Relaxed structures from a DFT study of Pt(CH3)2(CO)2 adsorbed on Si-terminated PtSi(011) (axes b < a < c) precovered with 3.8 CH3 per nm²

They can include metastable forms and reference structures, such as a clean host or a free molecule. Learned potentials proposed many of the starting structures, and made any amorphous part.

A slab (C10H24O2Pt49Si48), relaxed in rev-vdW-DF2 with the first 48 atoms held:
133
Lattice="13.2958 0 0 -5.9615 11.8844 0 0 0 27.5" pbc="T T F"
Si 6.135 1.099 6
Si 12.101 1.52 6
Si 1.321 4.07 6
Si 7.286 4.491 6
Si -3.494 7.041 6
Si 2.472 7.462 6
Si 4.988 10.012 6
Si -2.342 10.433 6
Pt 3.877 0.831 6.859
Pt 8.06 2.352 6.859
Pt -0.938 3.802 6.859
Pt 3.245 5.323 6.859
Pt 7.544 6.773 6.859
Pt -1.569 8.294 6.859
Pt 2.729 9.744 6.859
Pt 6.912 11.265 6.859
Pt 10.164 0.376 7.21
Pt 1.167 1.826 7.21
Pt 5.35 3.347 7.21
Pt 9.648 4.797 7.21
Pt 0.535 6.318 7.21
Pt 4.834 7.768 7.21
Pt -4.279 9.289 7.21
Pt 0.019 10.739 7.21
Si 7.906 0.108 8.069
Si 10.422 2.658 8.069
Si 3.091 3.079 8.069
Si 5.607 5.629 8.069
Si -1.723 6.051 8.069
Si 0.793 8.601 8.069
Si 6.758 9.022 8.069
Si -4.021 11.572 8.069
Si 4.608 0.151 9.099
Si 7.124 2.701 9.099
Si -0.206 3.122 9.099
Si 2.31 5.672 9.099
Si 8.275 6.093 9.099
Si -2.505 8.643 9.099
Si 3.461 9.065 9.099
Si 5.977 11.615 9.099
Pt 0.567 0.984 9.958
Pt 4.866 2.433 9.958
Pt 9.049 3.955 9.958
Pt 0.051 5.405 9.958
Pt 4.234 6.926 9.958
Pt 8.533 8.376 9.958
Pt -0.58 9.897 9.958
Pt 3.719 11.347 9.958
Pt 6.943 0.476 10.272
Pt 11.168 1.952 10.253
Pt 2.126 3.443 10.269
Pt 6.364 4.923 10.266
Pt -2.687 6.426 10.258
Pt 1.549 7.893 10.293
Pt 5.788 9.387 10.262
Pt -3.26 10.867 10.261
Si -1.959 4.269 11.039
Si 2.854 1.294 11.077
Si 8.934 1.645 11.123
Si 4.122 4.615 11.08
Si 6.509 7.241 11.071
Si -0.682 7.574 11.098
Si 1.7 10.212 11.093
Si 7.791 10.554 11.074
Si -0.435 1.165 12.288
Si 5.529 1.62 12.307
Si 8.007 4.161 12.289
Si 0.697 4.582 12.285
Si 3.179 7.125 12.306
Si 9.147 7.574 12.294
Si -1.58 10.096 12.297
Si 4.34 10.536 12.298
Pt 9.991 5.376 12.958
Pt 5.167 8.328 13.044
Pt -3.941 9.863 13.049
Pt 3.574 0.384 13.149
Pt 10.502 0.954 13.055
Pt 1.55 2.36 13.054
Pt -1.246 3.342 13.077
Pt 5.67 3.927 13.063
Pt 6.662 10.774 13.15
Pt 0.404 11.312 13.07
Pt 7.832 1.906 13.233
Pt 2.993 4.834 13.158
Pt 7.189 6.346 13.153
Pt 0.848 6.85 13.166
Pt -1.813 7.808 13.162
Pt 2.393 9.304 13.181
Si 1.301 0.117 14.129
Si 3.794 2.684 14.134
Si 9.829 3.175 14.138
Si -1.124 5.602 14.139
Si 4.924 6.093 14.136
Si 7.426 8.643 14.119
Si 0.13 9.065 14.144
Si 2.654 11.622 14.154
H -0.576 2.528 15.8
C 1.043 0.193 15.998
C 4.123 2.438 15.983
H 0.854 3.581 15.961
C 10.246 3.712 16.043
C 4.532 6.292 15.97
C 7.643 8.449 15.985
C -0.324 9.343 15.953
H -1.388 9.607 16.035
H 4.057 10.871 16.05
C 3.093 11.397 15.974
H 3.578 6.83 16.086
H 5.154 2.738 16.221
H -0.026 0.206 16.256
H 3.992 1.385 16.269
H 7.718 7.391 16.273
H 8.549 8.964 16.327
H 1.514 1.09 16.419
C -0.133 3.343 16.386
H 0.27 10.168 16.37
H -4.458 11.185 16.448
H 9.148 0.499 16.455
Pt -1.36 5.027 16.456
H 4.444 5.309 16.453
H 5.324 6.866 16.472
H -0.132 8.431 16.536
H 6.77 8.896 16.487
H 2.332 10.808 16.506
H 3.423 3.054 16.569
H 1.105 6.103 16.689
C -2.402 6.588 16.91
O 9.736 3.27 17.032
H -0.001 3.015 17.432
O -2.938 7.504 17.352
C 0.345 5.886 17.453
H 0.11 6.804 18.008
H 0.74 5.138 18.153

A slab (C10H24O2Pt49Si48), relaxed in rev-vdW-DF2 with the first 48 atoms held:
133
Lattice="13.2958 0 0 -5.9615 11.8844 0 0 0 27.5" pbc="T T F"
Si 6.135 1.099 6
Si 12.101 1.52 6
Si 1.321 4.07 6
Si 7.286 4.491 6
Si -3.494 7.041 6
Si 2.472 7.462 6
Si 4.988 10.012 6
Si -2.342 10.433 6
Pt 3.877 0.831 6.859
Pt 8.06 2.352 6.859
Pt -0.938 3.802 6.859
Pt 3.245 5.323 6.859
Pt 7.544 6.773 6.859
Pt -1.569 8.294 6.859
Pt 2.729 9.744 6.859
Pt 6.912 11.265 6.859
Pt 10.164 0.376 7.21
Pt 1.167 1.826 7.21
Pt 5.35 3.347 7.21
Pt 9.648 4.797 7.21
Pt 0.535 6.318 7.21
Pt 4.834 7.768 7.21
Pt -4.279 9.289 7.21
Pt 0.019 10.739 7.21
Si 7.906 0.108 8.069
Si 10.422 2.658 8.069
Si 3.091 3.079 8.069
Si 5.607 5.629 8.069
Si -1.723 6.051 8.069
Si 0.793 8.601 8.069
Si 6.758 9.022 8.069
Si -4.021 11.572 8.069
Si 4.608 0.151 9.099
Si 7.124 2.701 9.099
Si -0.206 3.122 9.099
Si 2.31 5.672 9.099
Si 8.275 6.093 9.099
Si -2.505 8.643 9.099
Si 3.461 9.065 9.099
Si 5.977 11.615 9.099
Pt 0.567 0.984 9.958
Pt 4.866 2.433 9.958
Pt 9.049 3.955 9.958
Pt 0.051 5.405 9.958
Pt 4.234 6.926 9.958
Pt 8.533 8.376 9.958
Pt -0.58 9.897 9.958
Pt 3.719 11.347 9.958
Pt 6.941 0.472 10.269
Pt 11.179 1.951 10.265
Pt 2.128 3.454 10.258
Pt 6.364 4.922 10.293
Pt -2.694 6.416 10.262
Pt 1.554 7.896 10.261
Pt 5.795 9.39 10.272
Pt -3.275 10.866 10.253
Si 2.855 1.298 11.038
Si 8.936 1.644 11.08
Si -1.973 4.27 11.071
Si 4.132 4.603 11.098
Si 6.514 7.241 11.092
Si -0.691 7.583 11.074
Si 1.706 10.208 11.077
Si 7.787 10.558 11.123
Si -0.475 1.19 12.288
Si 5.512 1.611 12.285
Si 7.993 4.154 12.306
Si 0.665 4.603 12.294
Si 3.235 7.125 12.297
Si 9.155 7.565 12.298
Si -1.582 10.078 12.288
Si 4.382 10.533 12.306
Pt 1.509 2.405 12.958
Pt 9.982 5.357 13.045
Pt 0.873 6.891 13.049
Pt 3.568 0.371 13.077
Pt 10.485 0.955 13.062
Pt 5.218 8.341 13.07
Pt 2.427 9.297 13.148
Pt -3.941 9.867 13.056
Pt 0.403 11.273 13.054
Pt 7.808 1.863 13.158
Pt -1.292 3.374 13.152
Pt 5.662 3.879 13.166
Pt 3.001 4.836 13.162
Pt 7.208 6.333 13.181
Pt -1.819 7.803 13.151
Pt 6.685 10.819 13.232
Si 1.347 0.204 14.137
Si 3.69 2.631 14.139
Si 9.738 3.121 14.136
Si -1.055 5.672 14.12
Si 4.944 6.094 14.144
Si 0.154 9.03 14.129
Si 2.647 11.598 14.134
Si 7.468 8.651 14.154
H -1.728 11.438 15.801
H 5.665 0.603 15.963
C 1.762 0.743 16.043
C 9.346 3.319 15.97
C -0.84 5.473 15.985
C 4.491 6.371 15.953
H 3.427 6.638 16.035
C 7.907 8.428 15.975
C -0.099 9.106 15.999
C 2.977 11.353 15.983
H 8.427 3.913 16.086
H 8.87 7.902 16.052
H 3.984 11.717 16.233
H -0.751 4.415 16.268
H 0.058 5.999 16.332
H -1.167 9.129 16.26
H 2.914 10.289 16.255
C 4.677 0.367 16.388
H 9.192 2.337 16.44
H 5.088 7.194 16.371
H 0.356 8.21 16.447
H 0.382 9.998 16.42
Pt 3.453 2.055 16.457
H 10.169 3.834 16.485
H 4.68 5.457 16.534
H -1.72 5.905 16.486
H 7.145 7.841 16.506
H 8 9.415 16.454
H 8.195 0.029 16.57
H 5.93 3.105 16.695
C 2.414 3.618 16.909
O 1.25 0.303 17.031
O 1.878 4.534 17.349
H 4.806 0.039 17.433
C 5.16 2.908 17.456
H 4.931 3.836 17.996
H 5.541 2.165 18.169

A slab (C10H24O2Pt49Si48), relaxed in rev-vdW-DF2 with the first 48 atoms held:
133
Lattice="13.2958 0 0 -5.9615 11.8844 0 0 0 27.5" pbc="T T F"
Si 6.135 1.099 6
Si 12.101 1.52 6
Si 1.321 4.07 6
Si 7.286 4.491 6
Si -3.494 7.041 6
Si 2.472 7.462 6
Si 4.988 10.012 6
Si -2.342 10.433 6
Pt 3.877 0.831 6.859
Pt 8.06 2.352 6.859
Pt -0.938 3.802 6.859
Pt 3.245 5.323 6.859
Pt 7.544 6.773 6.859
Pt -1.569 8.294 6.859
Pt 2.729 9.744 6.859
Pt 6.912 11.265 6.859
Pt 10.164 0.376 7.21
Pt 1.167 1.826 7.21
Pt 5.35 3.347 7.21
Pt 9.648 4.797 7.21
Pt 0.535 6.318 7.21
Pt 4.834 7.768 7.21
Pt -4.279 9.289 7.21
Pt 0.019 10.739 7.21
Si 7.906 0.108 8.069
Si 10.422 2.658 8.069
Si 3.091 3.079 8.069
Si 5.607 5.629 8.069
Si -1.723 6.051 8.069
Si 0.793 8.601 8.069
Si 6.758 9.022 8.069
Si -4.021 11.572 8.069
Si 4.608 0.151 9.099
Si 7.124 2.701 9.099
Si -0.206 3.122 9.099
Si 2.31 5.672 9.099
Si 8.275 6.093 9.099
Si -2.505 8.643 9.099
Si 3.461 9.065 9.099
Si 5.977 11.615 9.099
Pt 0.567 0.984 9.958
Pt 4.866 2.433 9.958
Pt 9.049 3.955 9.958
Pt 0.051 5.405 9.958
Pt 4.234 6.926 9.958
Pt 8.533 8.376 9.958
Pt -0.58 9.897 9.958
Pt 3.719 11.347 9.958
Pt 6.941 0.472 10.269
Pt 11.179 1.951 10.266
Pt 2.128 3.454 10.258
Pt 6.364 4.922 10.293
Pt -2.694 6.416 10.262
Pt 1.555 7.896 10.261
Pt 5.795 9.39 10.272
Pt -3.275 10.866 10.253
Si 2.855 1.298 11.038
Si 8.936 1.644 11.08
Si -1.972 4.27 11.071
Si 4.132 4.603 11.098
Si 6.514 7.241 11.093
Si -0.691 7.583 11.073
Si 1.707 10.208 11.078
Si 7.787 10.558 11.123
Si -0.475 1.19 12.288
Si 5.512 1.611 12.285
Si 7.993 4.154 12.306
Si 0.666 4.603 12.294
Si 3.235 7.125 12.297
Si 9.153 7.565 12.297
Si -1.582 10.078 12.287
Si 4.382 10.533 12.307
Pt 1.51 2.405 12.958
Pt 9.981 5.357 13.044
Pt 0.873 6.892 13.048
Pt 3.568 0.371 13.077
Pt 10.485 0.956 13.063
Pt -1.82 7.803 13.148
Pt 5.218 8.342 13.071
Pt 2.427 9.298 13.15
Pt -3.942 9.867 13.055
Pt 0.403 11.273 13.054
Pt 7.808 1.863 13.159
Pt -1.292 3.375 13.153
Pt 5.662 3.879 13.166
Pt 3.001 4.837 13.162
Pt 7.207 6.333 13.181
Pt 6.685 10.819 13.233
Si 1.348 0.204 14.138
Si 3.69 2.631 14.139
Si 9.739 3.123 14.136
Si -1.055 5.672 14.119
Si 4.944 6.094 14.145
Si 0.152 9.03 14.128
Si 2.646 11.597 14.135
Si 7.468 8.651 14.154
H -1.709 11.447 15.794
H 5.678 0.62 15.962
C 1.77 0.738 16.043
C 9.353 3.321 15.971
C -0.831 5.481 15.984
C 4.488 6.373 15.953
H 3.425 6.644 16.033
H 8.868 7.892 16.049
C 7.908 8.425 15.974
C -0.115 9.104 15.995
C 2.974 11.354 15.983
H 8.369 3.799 16.092
H -1.186 9.129 16.246
H 4.021 11.603 16.212
H -0.785 4.423 16.278
H 0.092 5.971 16.315
H 2.791 10.312 16.282
C 4.691 0.377 16.384
H 5.086 7.195 16.372
H 0.331 8.204 16.446
H 0.363 9.994 16.424
Pt 3.457 2.056 16.457
H 9.334 2.34 16.466
H 10.113 3.95 16.457
H 4.673 5.46 16.536
H -1.686 5.957 16.491
H 7.144 7.842 16.507
H 8.008 9.411 16.454
H 8.272 0.127 16.567
H 5.918 3.139 16.691
C 2.411 3.614 16.914
O 1.265 0.291 17.032
H 4.822 0.047 17.429
O 1.875 4.528 17.359
C 5.159 2.921 17.455
H 4.921 3.838 18.009
H 5.556 2.174 18.155

A slab (C10H24O2Pt49Si48), relaxed in rev-vdW-DF2 with the first 48 atoms held:
133
Lattice="13.2958 0 0 -5.9615 11.8844 0 0 0 27.5" pbc="T T F"
Si 6.135 1.099 6
Si 12.101 1.52 6
Si 1.321 4.07 6
Si 7.286 4.491 6
Si -3.494 7.041 6
Si 2.472 7.462 6
Si 4.988 10.012 6
Si -2.342 10.433 6
Pt 3.877 0.831 6.859
Pt 8.06 2.352 6.859
Pt -0.938 3.802 6.859
Pt 3.245 5.323 6.859
Pt 7.544 6.773 6.859
Pt -1.569 8.294 6.859
Pt 2.729 9.744 6.859
Pt 6.912 11.265 6.859
Pt 10.164 0.376 7.21
Pt 1.167 1.826 7.21
Pt 5.35 3.347 7.21
Pt 9.648 4.797 7.21
Pt 0.535 6.318 7.21
Pt 4.834 7.768 7.21
Pt -4.279 9.289 7.21
Pt 0.019 10.739 7.21
Si 7.906 0.108 8.069
Si 10.422 2.658 8.069
Si 3.091 3.079 8.069
Si 5.607 5.629 8.069
Si -1.723 6.051 8.069
Si 0.793 8.601 8.069
Si 6.758 9.022 8.069
Si -4.021 11.572 8.069
Si 4.608 0.151 9.099
Si 7.124 2.701 9.099
Si -0.206 3.122 9.099
Si 2.31 5.672 9.099
Si 8.275 6.093 9.099
Si -2.505 8.643 9.099
Si 3.461 9.065 9.099
Si 5.977 11.615 9.099
Pt 0.567 0.984 9.958
Pt 4.866 2.433 9.958
Pt 9.049 3.955 9.958
Pt 0.051 5.405 9.958
Pt 4.234 6.926 9.958
Pt 8.533 8.376 9.958
Pt -0.58 9.897 9.958
Pt 3.719 11.347 9.958
Pt 11.189 1.96 10.238
Pt 6.946 0.459 10.265
Pt 2.12 3.445 10.257
Pt 6.363 4.931 10.266
Pt -2.696 6.412 10.283
Pt 1.554 7.905 10.278
Pt 5.786 9.383 10.27
Pt -3.26 10.87 10.263
Si 8.939 1.648 11.043
Si 2.849 1.299 11.075
Si -1.982 4.268 11.092
Si 4.115 4.62 11.077
Si 6.515 7.24 11.081
Si -0.688 7.582 11.089
Si 1.708 10.203 11.137
Si 7.795 10.549 11.074
Si -0.426 1.173 12.286
Si 5.468 1.623 12.296
Si 8.012 4.165 12.284
Si 0.672 4.609 12.298
Si 3.199 7.176 12.315
Si 9.176 7.534 12.307
Si -1.589 10.091 12.297
Si 4.36 10.505 12.293
Pt 10.527 0.935 12.942
Pt 1.531 2.399 13.036
Pt -3.93 9.854 13.05
Pt 7.78 1.873 13.082
Pt -1.262 3.357 13.149
Pt 5.649 3.94 13.05
Pt 2.975 4.869 13.144
Pt 9.985 5.316 13.13
Pt 0.869 6.92 13.095
Pt 5.203 8.324 13.07
Pt 0.375 11.3 13.055
Pt 3.541 0.394 13.159
Pt 7.211 6.335 13.159
Pt -1.82 7.787 13.165
Pt 6.689 10.761 13.155
Pt 2.429 9.364 13.275
Si 1.282 0.145 14.123
Si 3.761 2.713 14.122
Si 9.755 2.985 14.117
Si -1.032 5.65 14.149
Si 4.928 6.091 14.133
Si 7.488 8.626 14.137
Si 0.124 9.065 14.15
Si 2.655 11.723 14.176
C 0.905 0.426 15.95
C 7.94 8.322 15.944
C -0.383 9.344 15.941
H -0.005 1.039 16.046
H 7.051 2.039 16.029
C 9.695 2.282 16.003
C 4 2.546 15.991
C -0.666 5.317 15.968
C 4.513 6.304 15.962
H 8.66 7.492 15.998
H -1.365 9.839 15.969
H 0.246 4.707 16.051
H 3.706 7.047 16.064
H 4.123 1.495 16.285
H 4.893 3.098 16.316
H 1.74 0.963 16.421
H -1.504 4.771 16.428
H 4.178 5.357 16.406
H 8.405 9.218 16.38
H 0.359 9.985 16.434
Pt 9.05 0.271 16.501
H 6.366 0.464 16.5
H 3.115 2.96 16.5
H -0.508 6.258 16.514
H 5.394 6.661 16.515
H 7.05 8.066 16.536
H -0.451 8.393 16.488
H -5.216 11.362 16.48
C 4.738 11.158 16.551
C 7.175 1.179 16.704
O 5.63 10.448 16.689
O 10.018 2.881 16.987
H 2.511 9.693 17.588
H 7.092 1.517 17.751
C 2.373 10.725 17.94
H 1.317 10.907 18.166
H 2.965 10.861 18.858

A slab (C10H24O2Pt49Si48), relaxed in rev-vdW-DF2 with the first 48 atoms held:
133
Lattice="13.2958 0 0 -5.9615 11.8844 0 0 0 27.5" pbc="T T F"
Si 6.135 1.099 6
Si 12.101 1.52 6
Si 1.321 4.07 6
Si 7.286 4.491 6
Si -3.494 7.041 6
Si 2.472 7.462 6
Si 4.988 10.012 6
Si -2.342 10.433 6
Pt 3.877 0.831 6.859
Pt 8.06 2.352 6.859
Pt -0.938 3.802 6.859
Pt 3.245 5.323 6.859
Pt 7.544 6.773 6.859
Pt -1.569 8.294 6.859
Pt 2.729 9.744 6.859
Pt 6.912 11.265 6.859
Pt 10.164 0.376 7.21
Pt 1.167 1.826 7.21
Pt 5.35 3.347 7.21
Pt 9.648 4.797 7.21
Pt 0.535 6.318 7.21
Pt 4.834 7.768 7.21
Pt -4.279 9.289 7.21
Pt 0.019 10.739 7.21
Si 7.906 0.108 8.069
Si 10.422 2.658 8.069
Si 3.091 3.079 8.069
Si 5.607 5.629 8.069
Si -1.723 6.051 8.069
Si 0.793 8.601 8.069
Si 6.758 9.022 8.069
Si -4.021 11.572 8.069
Si 4.608 0.151 9.099
Si 7.124 2.701 9.099
Si -0.206 3.122 9.099
Si 2.31 5.672 9.099
Si 8.275 6.093 9.099
Si -2.505 8.643 9.099
Si 3.461 9.065 9.099
Si 5.977 11.615 9.099
Pt 0.567 0.984 9.958
Pt 4.866 2.433 9.958
Pt 9.049 3.955 9.958
Pt 0.051 5.405 9.958
Pt 4.234 6.926 9.958
Pt 8.533 8.376 9.958
Pt -0.58 9.897 9.958
Pt 3.719 11.347 9.958
Pt 11.189 1.96 10.238
Pt 6.946 0.458 10.265
Pt 2.119 3.445 10.257
Pt 6.363 4.93 10.266
Pt -2.696 6.412 10.283
Pt 1.554 7.905 10.278
Pt 5.786 9.383 10.27
Pt -3.26 10.87 10.263
Si 8.939 1.648 11.043
Si 2.849 1.299 11.075
Si -1.982 4.268 11.092
Si 4.115 4.62 11.077
Si 6.515 7.241 11.08
Si -0.688 7.582 11.089
Si 1.708 10.203 11.137
Si 7.795 10.549 11.074
Si -0.426 1.174 12.286
Si 5.467 1.623 12.295
Si 8.013 4.165 12.284
Si 0.671 4.609 12.298
Si 3.198 7.177 12.315
Si 9.177 7.534 12.307
Si -1.59 10.091 12.298
Si 4.36 10.505 12.293
Pt 10.527 0.935 12.942
Pt 1.53 2.399 13.036
Pt 5.648 3.94 13.049
Pt 7.78 1.873 13.081
Pt -1.262 3.357 13.149
Pt 2.975 4.87 13.144
Pt 9.985 5.316 13.13
Pt 0.869 6.92 13.096
Pt 5.204 8.323 13.068
Pt -3.931 9.854 13.052
Pt 0.374 11.3 13.055
Pt 3.541 0.394 13.159
Pt 7.211 6.335 13.157
Pt -1.819 7.787 13.166
Pt 6.688 10.762 13.155
Pt 2.429 9.365 13.275
Si 1.283 0.145 14.124
Si 3.761 2.714 14.122
Si 9.754 2.985 14.116
Si -1.032 5.65 14.149
Si 4.928 6.09 14.132
Si 7.487 8.626 14.136
Si 0.125 9.066 14.15
Si 2.655 11.723 14.177
C 7.925 8.319 15.946
C -0.378 9.34 15.943
C 0.907 0.423 15.951
H 0.005 1.045 16.05
H 7.048 2.044 16.024
C 9.695 2.283 16.002
C 3.997 2.553 15.991
C -0.668 5.318 15.968
C 4.529 6.297 15.967
H 8.639 7.484 16.005
H -1.381 9.791 15.977
H 0.258 4.728 16.054
H 3.834 7.141 16.093
H 4.145 1.505 16.287
H 4.874 3.127 16.32
H 1.748 0.948 16.425
H -1.496 4.752 16.422
H 4.062 5.391 16.376
H 8.394 9.211 16.386
H 0.339 10.019 16.423
Pt 9.045 0.274 16.503
H 6.362 0.469 16.494
H 3.1 2.945 16.497
H -0.534 6.261 16.519
H 5.45 6.506 16.532
H 7.028 8.07 16.529
H -0.396 8.392 16.499
H -5.224 11.358 16.477
C 4.732 11.16 16.557
C 7.171 1.184 16.701
O 5.625 10.45 16.698
O 10.019 2.882 16.986
H 2.494 9.7 17.59
H 7.084 1.523 17.747
C 2.363 10.732 17.943
H 1.308 10.92 18.171
H 2.957 10.863 18.86

A slab (C10H24O2Pt49Si48), relaxed in rev-vdW-DF2 with the first 48 atoms held:
133
Lattice="13.2958 0 0 -5.9615 11.8844 0 0 0 27.5" pbc="T T F"
Si 6.135 1.099 6
Si 12.101 1.52 6
Si 1.321 4.07 6
Si 7.286 4.491 6
Si -3.494 7.041 6
Si 2.472 7.462 6
Si 4.988 10.012 6
Si -2.342 10.433 6
Pt 3.877 0.831 6.859
Pt 8.06 2.352 6.859
Pt -0.938 3.802 6.859
Pt 3.245 5.323 6.859
Pt 7.544 6.773 6.859
Pt -1.569 8.294 6.859
Pt 2.729 9.744 6.859
Pt 6.912 11.265 6.859
Pt 10.164 0.376 7.21
Pt 1.167 1.826 7.21
Pt 5.35 3.347 7.21
Pt 9.648 4.797 7.21
Pt 0.535 6.318 7.21
Pt 4.834 7.768 7.21
Pt -4.279 9.289 7.21
Pt 0.019 10.739 7.21
Si 7.906 0.108 8.069
Si 10.422 2.658 8.069
Si 3.091 3.079 8.069
Si 5.607 5.629 8.069
Si -1.723 6.051 8.069
Si 0.793 8.601 8.069
Si 6.758 9.022 8.069
Si -4.021 11.572 8.069
Si 4.608 0.151 9.099
Si 7.124 2.701 9.099
Si -0.206 3.122 9.099
Si 2.31 5.672 9.099
Si 8.275 6.093 9.099
Si -2.505 8.643 9.099
Si 3.461 9.065 9.099
Si 5.977 11.615 9.099
Pt 0.567 0.984 9.958
Pt 4.866 2.433 9.958
Pt 9.049 3.955 9.958
Pt 0.051 5.405 9.958
Pt 4.234 6.926 9.958
Pt 8.533 8.376 9.958
Pt -0.58 9.897 9.958
Pt 3.719 11.347 9.958
Pt 6.943 0.469 10.267
Pt 11.187 1.958 10.267
Pt 2.126 3.442 10.265
Pt 6.363 4.933 10.254
Pt -2.689 6.416 10.261
Pt 1.549 7.902 10.26
Pt 5.796 9.387 10.267
Pt -3.258 10.872 10.268
Si 2.852 1.299 11.078
Si 8.945 1.64 11.072
Si -1.958 4.269 11.078
Si 4.124 4.613 11.11
Si 6.5 7.239 11.096
Si -0.689 7.585 11.116
Si 1.684 10.207 11.097
Si 7.795 10.557 11.081
Si -0.434 1.19 12.301
Si 5.517 1.602 12.287
Si 8.066 4.154 12.288
Si 0.718 4.576 12.3
Si 3.26 7.124 12.289
Si 9.203 7.564 12.302
Si -1.573 10.104 12.29
Si 4.376 10.527 12.301
Pt 5.725 3.912 13.013
Pt 0.907 6.878 13.022
Pt -3.928 9.871 13.049
Pt 10.514 0.957 13.058
Pt 1.55 2.385 13.067
Pt 10.034 5.364 13.053
Pt 5.221 8.337 13.105
Pt 0.398 11.304 13.1
Pt 3.567 0.396 13.152
Pt 7.829 1.867 13.151
Pt -1.249 3.371 13.16
Pt 3.027 4.842 13.213
Pt 7.241 6.331 13.155
Pt -1.792 7.829 13.216
Pt 2.422 9.294 13.152
Pt 6.685 10.786 13.166
Si 1.303 0.142 14.137
Si 3.822 2.693 14.127
Si 9.78 3.108 14.128
Si -1.009 5.673 14.119
Si 4.971 6.069 14.144
Si 7.489 8.639 14.131
Si 2.664 11.608 14.117
Si 0.148 9.049 14.157
C 4.25 2.455 15.948
C 3.005 11.339 15.946
C 0.945 0.337 15.986
H 5.043 1.698 16.04
C 9.391 3.329 15.968
C -0.732 5.477 15.973
C 7.858 8.358 15.959
H 8.853 7.899 16.064
H 3.93 10.757 16.07
H 13.203 0.051 16.216
H 9.067 4.363 16.157
H -0.018 4.668 16.179
H 1.091 1.384 16.29
H 8.585 2.652 16.285
H 4.607 3.405 16.372
H -0.343 6.421 16.382
H 7.103 7.694 16.404
H 2.177 10.777 16.404
H 9.083 0.416 16.466
H 3.369 2.119 16.515
H -1.689 5.246 16.463
H 7.852 9.317 16.499
H 10.291 3.118 16.567
H -4.332 11.581 16.563
H 4.699 8.543 16.842
O 2.503 5.146 16.997
C 2.428 6.243 17.318
H 4.957 7.003 17.694
C 4.523 8.007 17.791
Pt 2.445 8.01 18.088
C 0.565 8.273 18.417
O -0.537 8.497 18.64
H 5.034 8.543 18.601
H 3.642 10.343 18.66
C 2.789 9.816 19.105
H 1.923 10.491 19.125
H 3.046 9.553 20.144
